| Compound | System | Functional | Remark | Result |
|---|---|---|---|---|
| amorphous In-Ga-Zn oxide (In:Ga:Zn = 3:1:1) | O atom (neighbours Ga at 1.95 Å (which has 4 O), In at 2.15 Å (5 O), In at 2.18 Å (5 O), In at 2.25 Å (6 O)), defect-free, quenched sample 4 | r2SCAN | not checked against measurements; a learned potential made the glass | O 1s binding energy shift in the initial-state approximation, relative to the O mean in the pristine film 0.78 eV |
| glassy InGaZnO4 | O atom (bonded to 1 In, 1 Ga and 2 Zn; 2.62 Å from the defect) at interstitial H (charge -1; as H on metal; nearest metals Zn at 1.7 Å, Ga at 1.8 Å, Zn at 2.7 Å, Ga at 2.9 Å and Zn at 3.0 Å) | r2SCAN | not checked against measurements; a learned potential made the glass; usually not the lowest form at this charge; without the cell's charged background, about 0.2 eV higher per unit of positive charge; with the core hole its sign may differ | O 1s binding energy shift in the initial-state approximation, relative to the O mean in the pristine film -0.29 eV; ΔE_B(O 1s, initial state) with respect to the same site in the defect-free cell -0.23 eV |
| amorphous 1:3:6 indium-gallium-zinc oxide | O atom (bonded to 2 Ga and 2 Zn; to 1 Ga and 2 Zn without the defect; 3.56 Å from the defect) at interstitial H (charge +1; as a hydroxyl; nearest metals Zn at 2.4 Å, Zn at 2.5 Å, Zn at 2.6 Å, Zn at 2.8 Å and Zn at 2.9 Å) | r2SCAN | not checked against measurements; a learned potential made the glass; includes a lasting rearrangement of the glass; without the cell's charged background, about 0.2 eV higher per unit of positive charge; with the core hole its sign may differ | O 1s binding energy shift in the initial-state approximation, relative to the O mean in the pristine film 0.18 eV; ΔE_B(O 1s, initial state) with respect to the same site in the defect-free cell 0.26 eV |
| amorphous 1:2:1 indium-gallium-zinc oxide | O atom (bonded to 1 In and 2 Ga; to 1 In, 1 Ga and 1 Zn without the defect; 1.62 Å from the defect) at an O vacancy (charge +2; the missing O was bonded to 1 In and 2 Ga; nearest metals In at 1.8 Å, Ga at 2.1 Å, Ga at 2.9 Å, Zn at 3.2 Å and Ga at 3.3 Å) | r2SCAN | not checked against measurements; a learned potential made the glass; without the cell's charged background, about 0.2 eV higher per unit of positive charge; with the core hole its sign may differ | O 1s binding energy shift in the initial-state approximation, relative to the O mean in the pristine film 0.43 eV; ΔE_B(O 1s, initial state) with respect to the same site in the defect-free cell 0.71 eV |
| non-crystalline In-Zn oxide of metal composition In:Zn = 1:5 | O atom (neighbours Zn at 1.94 Å (which has 4 O), Zn at 2.00 Å (4 O), Zn at 2.09 Å (5 O), In at 2.17 Å (5 O)), melt-quench model no. 2, without defects | r2SCAN | not checked against measurements; a learned potential made the glass | O 1s binding energy shift in the initial-state approximation, relative to the O mean in the pristine film 0.20 eV |
| glassy In2O3 | O atom (bonded to 4 In; 2.75 Å from the defect) at an O vacancy (charge 0; the missing O was bonded to 4 In; nearest metals In at 1.8 Å, In at 2.2 Å, In at 2.9 Å, In at 3.0 Å and In at 3.1 Å) | r2SCAN | not checked against measurements; a learned potential made the glass; it may ionize in a larger cell; includes a lasting rearrangement of the glass; with the core hole its sign may differ | O 1s binding energy shift in the initial-state approximation, relative to the O mean in the pristine film 0.71 eV; ΔE_B(O 1s, initial state) with respect to the same site in the defect-free cell 0.24 eV |
| non-crystalline Ga-Zn oxide of metal composition Ga:Zn = 1:5 | O atom (bonded to 4 Zn; 2.50 Å from the defect) at an O vacancy holding one H (charge -1; as H on metal; the missing O was bonded to 4 Zn; nearest metals Zn at 1.7 Å, Zn at 2.1 Å, Zn at 2.2 Å, Zn at 2.7 Å and Ga at 3.1 Å) | r2SCAN | not checked against measurements; a learned potential made the glass; it may ionize in a larger cell; metals trap two of the electrons, and in HSE06 such forms are almost never as stable as charge +1; without the cell's charged background, about 0.2 eV higher per unit of positive charge; with the core hole its sign may differ | O 1s binding energy shift in the initial-state approximation, relative to the O mean in the pristine film 0.04 eV; ΔE_B(O 1s, initial state) with respect to the same site in the defect-free cell -0.04 eV |
| non-crystalline In-Ga oxide of metal composition In:Ga = 1:2 | O atom (bonded to 1 In and 2 Ga; 3.01 Å from the defect) at an O vacancy (charge 0; the missing O was bonded to 1 In and 2 Ga; nearest metals Ga at 1.6 Å, Ga at 1.8 Å, In at 2.2 Å, Ga at 3.2 Å and Ga at 3.5 Å) | r2SCAN | not checked against measurements; a learned potential made the glass; with the core hole its sign may differ | O 1s binding energy shift in the initial-state approximation, relative to the O mean in the pristine film 1.01 eV; ΔE_B(O 1s, initial state) with respect to the same site in the defect-free cell 0.38 eV |
| amorphous 1:3:2 indium-gallium-zinc oxide | O atom (bonded to 2 In and 1 Ga; 2.78 Å from the defect) at an O vacancy holding one H (charge +1; as H on metal; the missing O was bonded to 1 In, 1 Ga and 1 Zn; nearest metals Zn at 1.7 Å, Ga at 2.0 Å, In at 2.6 Å, Ga at 3.1 Å and Ga at 3.2 Å) | r2SCAN | not checked against measurements; a learned potential made the glass; without the cell's charged background, about 0.2 eV higher per unit of positive charge; with the core hole its sign may differ | O 1s binding energy shift in the initial-state approximation, relative to the O mean in the pristine film -0.46 eV; ΔE_B(O 1s, initial state) with respect to the same site in the defect-free cell 0.02 eV |
| amorphous 4:2:3 indium-gallium-zinc oxide | O atom (bonded to 2 Ga and 1 Zn; 3.70 Å from the defect) at interstitial H (charge -1; as a hydroxyl; nearest metals Zn at 2.3 Å, Ga at 2.5 Å, Zn at 2.6 Å, In at 2.8 Å and Zn at 2.9 Å) | r2SCAN | not checked against measurements; a learned potential made the glass; it may ionize in a larger cell; metals trap two of the electrons, and in HSE06 such forms are almost never as stable as charge +1; includes a lasting rearrangement of the glass; without the cell's charged background, about 0.2 eV higher per unit of positive charge; with the core hole its sign may differ | O 1s binding energy shift in the initial-state approximation, relative to the O mean in the pristine film 0.07 eV; ΔE_B(O 1s, initial state) with respect to the same site in the defect-free cell -0.12 eV |
| amorphous In-Ga-Zn oxide (In:Ga:Zn = 5:1:6) | O atom (bonded to 3 In and 1 Zn; 3.00 Å from the defect) at an O vacancy holding one H (charge -1; as H on metal; the missing O was bonded to 2 In and 2 Zn; nearest metals In at 1.6 Å, In at 1.9 Å, In at 2.5 Å, Zn at 2.5 Å and Zn at 2.8 Å) | r2SCAN | not checked against measurements; a learned potential made the glass; it may ionize in a larger cell; metals trap two of the electrons, and in HSE06 such forms are almost never as stable as charge +1; includes a lasting rearrangement of the glass; without the cell's charged background, about 0.2 eV higher per unit of positive charge; with the core hole its sign may differ | O 1s binding energy shift in the initial-state approximation, relative to the O mean in the pristine film 0.44 eV; ΔE_B(O 1s, initial state) with respect to the same site in the defect-free cell 0.04 eV |
| non-crystalline In-Ga oxide of metal composition In:Ga = 1:1 | O atom (bonded to 1 In and 2 Ga; to 1 In and 3 Ga without the defect; 2.75 Å from the defect) at an O vacancy holding one H (charge -1; as H on metal; the missing O was bonded to 3 In and 1 Ga; nearest metals In at 2.0 Å, Ga at 2.1 Å, In at 2.2 Å, In at 2.4 Å and Ga at 3.2 Å) | r2SCAN | not checked against measurements; a learned potential made the glass; it may ionize in a larger cell; metals trap two of the electrons, and in HSE06 such forms are almost never as stable as charge +1; without the cell's charged background, about 0.2 eV higher per unit of positive charge; with the core hole its sign may differ | O 1s binding energy shift in the initial-state approximation, relative to the O mean in the pristine film 0.41 eV; ΔE_B(O 1s, initial state) with respect to the same site in the defect-free cell -0.17 eV |
| amorphous In-Ga-Zn oxide (In:Ga:Zn = 4:1:1) | O atom (bonded to 2 In and 2 Zn; 2.46 Å from the defect) at an O vacancy (charge +2; the missing O was bonded to 2 In and 2 Zn; nearest metals In at 2.0 Å, Zn at 2.4 Å, In at 2.7 Å, Zn at 2.8 Å and In at 3.4 Å) | r2SCAN | not checked against measurements; a learned potential made the glass; includes a lasting rearrangement of the glass; without the cell's charged background, about 0.2 eV higher per unit of positive charge; with the core hole its sign may differ | O 1s binding energy shift in the initial-state approximation, relative to the O mean in the pristine film 0.08 eV; ΔE_B(O 1s, initial state) with respect to the same site in the defect-free cell 0.56 eV |
| amorphous 2:1:3 indium-gallium-zinc oxide | O atom (bonded to 1 Ga and 3 Zn; 3.77 Å from the defect) at interstitial H (charge -1; as a hydroxyl; nearest metals Zn at 2.4 Å, Zn at 2.5 Å, In at 2.6 Å, In at 2.6 Å and In at 2.7 Å) | r2SCAN | not checked against measurements; a learned potential made the glass; metals trap two of the electrons, and in HSE06 such forms are almost never as stable as charge +1; includes a lasting rearrangement of the glass; without the cell's charged background, about 0.2 eV higher per unit of positive charge; with the core hole its sign may differ | O 1s binding energy shift in the initial-state approximation, relative to the O mean in the pristine film -0.02 eV; ΔE_B(O 1s, initial state) with respect to the same site in the defect-free cell -0.19 eV |
| non-crystalline In-Zn oxide of metal composition In:Zn = 1:1 | O atom (bonded to 3 In; 3.65 Å from the defect) at an O vacancy (charge +2; the missing O was bonded to 4 In; nearest metals In at 2.1 Å, In at 2.3 Å, In at 2.6 Å, In at 2.7 Å and Zn at 3.0 Å) | r2SCAN | not checked against measurements; a learned potential made the glass; includes a lasting rearrangement of the glass; without the cell's charged background, about 0.2 eV higher per unit of positive charge; with the core hole its sign may differ | O 1s binding energy shift in the initial-state approximation, relative to the O mean in the pristine film -0.09 eV; ΔE_B(O 1s, initial state) with respect to the same site in the defect-free cell -0.05 eV |
| amorphous 3:1:2 indium-gallium-zinc oxide | O atom (bonded to 4 In; to 3 In without the defect; 2.58 Å from the defect) at an O vacancy holding one H (charge +1; as H on metal; the missing O was bonded to 3 In; nearest metals In at 2.0 Å, In at 2.0 Å, In at 2.2 Å, Ga at 3.5 Å and Zn at 3.7 Å) | r2SCAN | not checked against measurements; a learned potential made the glass; without the cell's charged background, about 0.2 eV higher per unit of positive charge; with the core hole its sign may differ | O 1s binding energy shift in the initial-state approximation, relative to the O mean in the pristine film 0.51 eV; ΔE_B(O 1s, initial state) with respect to the same site in the defect-free cell 0.49 eV |
| amorphous 1:1:2 indium-gallium-zinc oxide | O atom (bonded to 1 In, 1 Ga and 2 Zn; 3.98 Å from the defect) at interstitial H (charge -1; as a hydroxyl; nearest metals Zn at 2.4 Å, Zn at 2.5 Å, Zn at 2.6 Å, In at 2.8 Å and Zn at 3.1 Å) | r2SCAN | not checked against measurements; a learned potential made the glass; it may ionize in a larger cell; metals trap two of the electrons, and in HSE06 such forms are almost never as stable as charge +1; without the cell's charged background, about 0.2 eV higher per unit of positive charge; with the core hole its sign may differ | O 1s binding energy shift in the initial-state approximation, relative to the O mean in the pristine film 0.48 eV; ΔE_B(O 1s, initial state) with respect to the same site in the defect-free cell -0.19 eV |
| non-crystalline In-Zn oxide of metal composition In:Zn = 2:1 | O atom (bonded to 2 In and 2 Zn; 3.69 Å from the defect) at an O vacancy (charge +2; the missing O was bonded to 3 In and 1 Zn; nearest metals Zn at 1.9 Å, In at 2.1 Å, In at 2.4 Å, In at 2.9 Å and In at 3.3 Å) | r2SCAN | not checked against measurements; a learned potential made the glass; includes a lasting rearrangement of the glass; without the cell's charged background, about 0.2 eV higher per unit of positive charge; with the core hole its sign may differ | O 1s binding energy shift in the initial-state approximation, relative to the O mean in the pristine film 0.31 eV; ΔE_B(O 1s, initial state) with respect to the same site in the defect-free cell 0.24 eV |
| amorphous 5:1:3 indium-gallium-zinc oxide | O atom (bonded to 3 In and 1 Zn; 2.64 Å from the defect) at an O vacancy holding two H (charge +2; as one H on metal and a hydroxyl; the missing O was bonded to 3 In and 1 Ga; nearest metals Ga at 1.8 Å, In at 2.3 Å, In at 2.3 Å, In at 2.3 Å and In at 3.5 Å) | r2SCAN | not checked against measurements; a learned potential made the glass; without the cell's charged background, about 0.2 eV higher per unit of positive charge; with the core hole its sign may differ | O 1s binding energy shift in the initial-state approximation, relative to the O mean in the pristine film 0.25 eV; ΔE_B(O 1s, initial state) with respect to the same site in the defect-free cell 0.32 eV |
| amorphous 2:1:1 indium-gallium-zinc oxide | O atom (bonded to 2 In and 2 Zn; 2.94 Å from the defect) at an O vacancy holding one H (charge +1; as H on metal; the missing O was bonded to 2 In and 2 Zn; nearest metals Zn at 2.0 Å, In at 2.2 Å, In at 2.2 Å, Zn at 2.5 Å and Zn at 3.5 Å) | r2SCAN | not checked against measurements; a learned potential made the glass; without the cell's charged background, about 0.2 eV higher per unit of positive charge; with the core hole its sign may differ | O 1s binding energy shift in the initial-state approximation, relative to the O mean in the pristine film 0.36 eV; ΔE_B(O 1s, initial state) with respect to the same site in the defect-free cell 0.14 eV |
| glassy Ga2O3 | O atom (bonded to 2 Ga; 1.97 Å from the defect) at interstitial H (charge +1; as a hydroxyl; nearest metals Ga at 2.4 Å, Ga at 2.5 Å, Ga at 2.8 Å, Ga at 3.3 Å and Ga at 3.3 Å) | r2SCAN | not checked against measurements; a learned potential made the glass; includes a lasting rearrangement of the glass; without the cell's charged background, about 0.2 eV higher per unit of positive charge; with the core hole its sign may differ | O 1s binding energy shift in the initial-state approximation, relative to the O mean in the pristine film -0.28 eV; ΔE_B(O 1s, initial state) with respect to the same site in the defect-free cell 0.36 eV |
| amorphous Ga-Zn oxide (Ga:Zn = 1:2) | O atom (bonded to 3 Ga and 1 Zn; 2.56 Å from the defect) at an O vacancy holding two H (charge +2; as one H on metal and a hydroxyl; the missing O was bonded to 2 Ga and 1 Zn; nearest metals Ga at 1.8 Å, Ga at 1.9 Å, Zn at 2.3 Å, Zn at 2.7 Å and Zn at 3.6 Å) | r2SCAN | not checked against measurements; a learned potential made the glass; without the cell's charged background, about 0.2 eV higher per unit of positive charge; with the core hole its sign may differ | O 1s binding energy shift in the initial-state approximation, relative to the O mean in the pristine film 0.95 eV; ΔE_B(O 1s, initial state) with respect to the same site in the defect-free cell 0.31 eV |
| amorphous In-Ga-Zn oxide (In:Ga:Zn = 1:1:4) | O atom (bonded to 3 In; to 3 In and 1 Zn without the defect; 2.95 Å from the defect) at interstitial H (charge +1; as a hydroxyl; nearest metals In at 2.5 Å, Zn at 2.5 Å, Zn at 2.5 Å, Zn at 2.7 Å and In at 2.8 Å) | r2SCAN | not checked against measurements; a learned potential made the glass; includes a lasting rearrangement of the glass; without the cell's charged background, about 0.2 eV higher per unit of positive charge; with the core hole its sign may differ | O 1s binding energy shift in the initial-state approximation, relative to the O mean in the pristine film -0.69 eV; ΔE_B(O 1s, initial state) with respect to the same site in the defect-free cell -0.44 eV |